Computed values

r2SCAN on HSE06 geometries predicts that a niobium dopant on a zirconium site adjacent to the fluorine interstitial in baddeleyite (ZrO₂) (charge -2, spin 1, about C1 symmetry, nucleus: Nb with 7 O at 2.07 to 2.35 Å, part of the defect and with the most spin) (remark: transition-metal guests' couplings missed their lab check; the orbital term is left out, and may be large; in a test radical the isotropic part was over 25% off the all-electron value) has an anisotropic hyperfine constant b of ⁹³Nb (A∥ = a + 2b) of 16.5 MHz.